Computed values

We ran PET-OMat-S (machine-learned potential) on Ta3Hf4TiSi8 in Pmm2 (remark: doubtful: the cell and its end members may not have kept one structure) and found that its ΔE_mix vs. Pmm2 Ta3Ti5Si8 and Pmm2 Ta3Hf5Si8 is 0.456 meV/atom.